First-principles data

compound; symmetry; system; functional; remark; result
the reaction Sc(Me-amd)Cp2* → Sc(CH3NC(CH3)NCH2)Cp2* + H* on Al/Sc-terminated Al3Sc(111) precovered with 2.0 (Cp) per nm²; -; 2.03 nm² cell, Me-amd: N,N'-dimethylacetamidinate; RPBE//rev-vdW-DF2; -; difference in gas-referenced transition-state energy between the covered and clean surfaces (covered − clean) 0.44 eV
conversion of adsorbed Ti(CH3)Cl3 and adsorbed hydrogen into adsorbed TiCl3 and adsorbed CH4 on Si/Ti-terminated Ti5Si3(0001); -; -; harmonic transition-state theory on RPBE//rev-vdW-DF2; "the program warned about an electronic state; a much lower path may exist"; "log10 of the forward rate constant in s⁻¹ at 200 °C, per site at unit coverages -8.7; log10 of the forward rate constant in s⁻¹ at 300 °C, per site at unit coverages -4.9; log10 of the forward rate constant in s⁻¹ at 400 °C, per site at unit coverages -2.2; common logarithm of the rate constant of the back reaction in s⁻¹ per site, at 300 °C and unit coverages -8.5"
HfZrO4; Pc; Ta on Hf's site next to interstitial H, polar orthorhombic phase, Hf and Zr in alternate (001) planes, charge 0, atom: Zr with 7 O at 2.05 to 2.36 Å and 1 H at 2.15 Å, 2.2 Å from the defect; r²SCAN; -; "ground-state partial charge on zirconium from Bader analysis 2.64 e; change in Zr Bader charge relative to the perfect crystal -0.03 e"
Si; #227; substitutional O on the Si site at a perfect screw dislocation, Burgers vector 1/2⟨110⟩, line along ⟨110⟩, core structure: glide set, reconstructed with a double period, one defect per 15.4 Å of line; r²SCAN; this method missed its lab check; "defect–dislocation binding energy at EF = EV + 0.21 eV, positive for attraction 2.38 eV; defect–dislocation binding energy at EF = EV + 0.57 eV, positive for attraction 2.36 eV"
Pt; #225; freestanding 0.68-nm-thick (111)-oriented thin film, 3 atomic layers thick, top surface covered by an ordered fluorine overlayer at 7.5 atoms nm⁻², T = 300 K, current ∥ [10-1]; PBEsol + non-self-consistent spin-orbit coupling; not checked against measurements; "ballistic Landauer conductance per width 11.2 G₀/nm; specific ballistic conductance Gb/A 1.28 ×10¹⁵ S/m²; ballistic conductance per unit area relative to bulk 0.727; conductivity normalised by its bulk value at the same constant τ 0.646; ballistic conductance relative to the clean film along the same crystal direction 0.801"
CuCl2 (001); -; reaction Cu(SCH3)* + Cl* → Cu vacancy + CuCl(SCH3)(g) at a top Cu atom (originally bonded to 4 Cl), in-plane supercell area: 1.67 nm2; RPBE//r²SCAN+rVV10; "not checked against measurements; a lower magnetic state may exist; its electronic state is in doubt"; etch product desorption energy 1.09 eV
Al1 Ru1; #221; vacancy-mediated La diffusion, initial configuration La on Ru site plus V(Ru), ground-state pair has La shifted to the Al site; r²SCAN; "not checked against measurements; an upper bound; activation energies built on it missed their lab check"; "activation energy for migration in three dimensions 2.86 eV; energy of the highest solute–vacancy exchange transition state above the lowest-energy solute–vacancy pair 1.77 eV"
GaN (P63mc) at a doping level of 1.2×10²¹ cm⁻³ (2.78% substitution of Ga by Mn); -; neutral dopants in a periodic supercell, lattice constants fixed at the undoped r2SCAN values, 3m site symmetry, without SOC; HSE06 on r²SCAN geometries; not checked against measurements; M_rms·V_cell for dopant scattering of electrons (q = 0.61 Å⁻¹, states 1.21 eV from Ec) 24 eV Å³
H-terminated Ge(110); -; reaction H* + H* → H2(g) (recombinative desorption) at two top atoms that face each other across a trough (Ge-H and Ge-H), 1.36 nm² simulation cell; transition-state theory on RPBE//r²SCAN+rVV10; r2SCAN+rVV10 missed its lab check on barriers; "log10 of k in 1/s for the activated step at a temperature of 300 °C 1.5; log10 of k in 1/s for the activated step at a temperature of 400 °C 3.5; log10 of k in 1/s for the activated step at a temperature of 500 °C 5.0"
a-Ga-Zn-O (cation ratio Ga:Zn = 2:1); -; "O atom (bonded to 1 Ga and 2 Zn; 2.95 Å from the defect) at an O vacancy (charge 0; the missing O was bonded to 2 Ga and 1 Zn; nearest metals Ga at 1.2 Å, Ga at 1.5 Å, Zn at 2.7 Å, Ga at 3.5 Å and Zn at 3.6 Å)"; r²SCAN; "not checked against measurements; a learned potential made the glass; includes a lasting rearrangement of the glass; with the core hole its sign may differ"; "ΔEB(O 1s, initial state) with respect to the pristine-film O average -0.44 eV; initial-state O 1s core-level shift (CLS) from the same atom's binding energy in the pristine structure 0.31 eV"
an O vacancy with added S near the interface of orthorhombic Hf0.5Zr0.5O2(100) on amorphous SiO2; -; 0.3 Å into the orthorhombic Hf0.5Zr0.5O2 from interface 1; HSE06; "one site in one model; the passivant doesn't stay bonded at the defect; includes a wider rearrangement of the stack; its depth differs with its charge; not checked against measurements"; binding energy (positive if bound) relative to a free S atom (Fermi level at the VBM of orthorhombic Hf0.5Zr0.5O2) 8.81 eV
initially pristine α-MoO3(010) with HCl adsorbed at 5.4 nm⁻²; -; in-plane supercell area: 1.29 nm2; r²SCAN+rVV10; "a rebuilt layer, which a real surface needn't reach; the slab may be too thin"; "mean net Bader charge before modification, lifted surface Mo atoms bonded to 1 added Cl atoms 2.80 e; post-modification mean Bader charge, lifted surface Mo bonded to 1 added Cl 2.65 e; average pre-modification Mo–O bond distance over the unbroken backbonds of lifted surface Mo coordinated to 1 added Cl 1.959 Å; Mo–O bond length following modification, averaged over the intact back bonds of raised surface Mo bonded to 1 added Cl 1.844 Å"